DFT results

| Formula | Case | Theory | Remark | Result |
|---|---|---|---|---|
| amorphous phase of InGaZnO4 (270 K/ps quench) | In atom (bonded to 5 O; 2.67 Å from the defect) at an O vacancy holding two H (charge +2; as one H on metal and a hydroxyl; the missing O was bonded to 2 In and 1 Ga; nearest metals Ga at 1.8 Å, In at 2.4 Å, Zn at 2.9 Å, In at 3.0 Å and In at 3.7 Å) | r2SCAN | such values missed their lab check, which had only other elements; a learned potential made the glass; the sign means little, as η is near 1 | C_Q (e²qQ/h) of ¹¹⁵In 162 MHz; EFG asymmetry parameter η 0.96 |
| amorphous indium zinc oxide with an atomic In:Zn ratio of 5:1 | In atom (bonded to 4 O; 3.02 Å from the defect) at an O vacancy (charge +2; the missing O was bonded to 3 In and 1 Zn; nearest metals Zn at 2.5 Å, In at 2.6 Å, In at 2.7 Å, In at 2.7 Å and In at 3.0 Å) | r2SCAN | such values missed their lab check, which had only other elements; a learned potential made the glass | C_Q (e²qQ/h) of ¹¹⁵In 290 MHz; EFG asymmetry parameter η 0.57 |
| amorphous indium zinc oxide with an atomic In:Zn ratio of 1:1 | In atom (bonded to 5 O; to 6 O without the defect; 2.02 Å from the defect) at an O vacancy (charge +2; the missing O was bonded to 2 In and 1 Zn; nearest metals In at 2.0 Å, In at 2.1 Å, Zn at 2.8 Å, Zn at 3.3 Å and Zn at 3.5 Å) | LAK on r²SCAN geometries | such values missed their lab check, which had only other elements; a learned potential made the glass | C_Q (e²qQ/h) of ¹¹⁵In -169 MHz |
| amorphous oxide with a metal composition of In:Ga:Zn = 5:1:6 | In atom (bonded to 5 O; 3.25 Å from the defect) at an O vacancy (charge 0; the missing O was bonded to 2 In and 2 Zn; nearest metals Zn at 1.7 Å, In at 1.8 Å, In at 2.0 Å, Zn at 2.4 Å and Zn at 3.1 Å) | r2SCAN | such values missed their lab check, which had only other elements; a learned potential made the glass | C_Q (e²qQ/h) of ¹¹⁵In -155 MHz; EFG asymmetry parameter η 0.58 |
| a-In2O3 | In atom (bonded to 6 O; 3.61 Å from the defect) at an O vacancy (charge +2; the missing O was bonded to 3 In; nearest metals In at 2.5 Å, In at 2.9 Å, In at 3.2 Å, In at 3.6 Å and In at 3.8 Å) | HSE06 on r²SCAN geometries | such values missed their lab check, which had only other elements; a learned potential made the glass; includes a lasting rearrangement of the glass; the sign means little, as η is near 1 | C_Q (e²qQ/h) of ¹¹⁵In -159 MHz |
| amorphous In-Ga-Zn oxide (In:Ga:Zn = 4:2:3) | In atom (bonded to 5 O; to 6 O without the defect; 2.38 Å from the defect) at an O vacancy holding two H (charge +2; as one H on metal and a hydroxyl; the missing O was bonded to 2 In and 2 Ga; nearest metals Ga at 1.8 Å, Ga at 2.2 Å, In at 2.4 Å, In at 2.5 Å and Zn at 3.5 Å) | LAK on r²SCAN geometries | such values missed their lab check, which had only other elements; a learned potential made the glass | C_Q (e²qQ/h) of ¹¹⁵In 279 MHz |
| amorphous indium gallium oxide with an atomic In:Ga ratio of 3:1 | In atom (with a share of the trapped electrons; neighbours O at 2.15, 2.21, 2.32, 2.44 and 2.62 Å; nearest metal Ga at 2.66 Å; 1.79 Å from the defect) at an O vacancy (charge 0; the missing O was bonded to 3 In and 1 Ga; nearest metals Ga at 1.5 Å, In at 1.8 Å, In at 2.4 Å, In at 3.3 Å and Ga at 3.3 Å) | LAK on r²SCAN geometries | such values missed their lab check, which had only other elements; a learned potential made the glass; the sign means little, as η is near 1 | C_Q (e²qQ/h) of ¹¹⁵In -261 MHz; EFG asymmetry parameter η 0.92 |
| amorphous In-Ga-Zn oxide (In:Ga:Zn = 10:1:1) | In atom (bonded to 5 O at 2.02 to 2.37 Å), defect-free, quenched sample 3 | r2SCAN | such values missed their lab check, which had only other elements; a learned potential made the glass | C_Q (e²qQ/h) of ¹¹⁵In -335 MHz; EFG asymmetry parameter η 0.15 |
| amorphous oxide with a metal composition of In:Ga:Zn = 4:1:1 | In atom (with a share of the trapped electrons; neighbours O at 2.08, 2.10 and 2.15 Å; nearest metal In at 2.86 Å; 1.48 Å from the defect) at an O vacancy (charge 0; the missing O was bonded to 3 In; nearest metals In at 1.5 Å, In at 1.9 Å, In at 2.9 Å, In at 3.5 Å and In at 3.7 Å) | r2SCAN | such values missed their lab check, which had only other elements; a learned potential made the glass; the structure isn't a minimum in HSE06 | C_Q (e²qQ/h) of ¹¹⁵In 155 MHz; EFG asymmetry parameter η 0.28 |
| amorphous In-Ga-Zn oxide (In:Ga:Zn = 3:1:2) | In atom (with a share of the trapped electrons; neighbours O at 2.11, 2.17 and 2.30 Å; nearest metal In at 2.82 Å; 3.38 Å from the defect) at interstitial H (charge -1; as a hydroxyl; nearest metals Zn at 2.2 Å, In at 2.5 Å, In at 2.7 Å, Ga at 3.3 Å and Ga at 3.3 Å) | HSE06 on r²SCAN geometries | such values missed their lab check, which had only other elements; a learned potential made the glass; the structure isn't a minimum in HSE06; it may ionize in a larger cell; metals trap two of the electrons, and in HSE06 such forms are almost never as stable as charge +1; includes a lasting rearrangement of the glass | C_Q (e²qQ/h) of ¹¹⁵In 341 MHz; EFG asymmetry parameter η 0.85 |
| amorphous oxide with a metal composition of In:Ga:Zn = 1:1:2 | In atom (bonded to 4 O and 1 H; to 5 O without the defect; 1.88 Å from the defect) at interstitial H (charge -1; as H on metal; nearest metals Zn at 1.7 Å, In at 1.9 Å, Zn at 2.7 Å, Ga at 2.9 Å and Zn at 3.4 Å) | LAK on r²SCAN geometries | such values missed their lab check, which had only other elements; a learned potential made the glass; usually not the lowest form at this charge; includes a lasting rearrangement of the glass | C_Q (e²qQ/h) of ¹¹⁵In 258 MHz |
| amorphous indium gallium oxide with an atomic In:Ga ratio of 1:1 | In atom (bonded to 5 O; 2.95 Å from the defect) at interstitial H (charge -1; as H on metal; nearest metals Ga at 1.6 Å, In at 1.9 Å, Ga at 2.7 Å, In at 2.9 Å and Ga at 3.0 Å) | LAK on r²SCAN geometries | such values missed their lab check, which had only other elements; a learned potential made the glass; usually not the lowest form at this charge | C_Q (e²qQ/h) of ¹¹⁵In -173 MHz |
| amorphous oxide with a metal composition of In:Ga:Zn = 1:2:1 | In atom (bonded to 6 O; 2.53 Å from the defect) at interstitial H (charge -1; as a hydroxyl; nearest metals Ga at 2.4 Å, In at 2.5 Å, Ga at 2.8 Å, Ga at 2.9 Å and In at 3.0 Å) | HSE06 on r²SCAN geometries | such values missed their lab check, which had only other elements; a learned potential made the glass; it may ionize in a larger cell; metals trap two of the electrons, and in HSE06 such forms are almost never as stable as charge +1; includes a lasting rearrangement of the glass | C_Q (e²qQ/h) of ¹¹⁵In -142 MHz |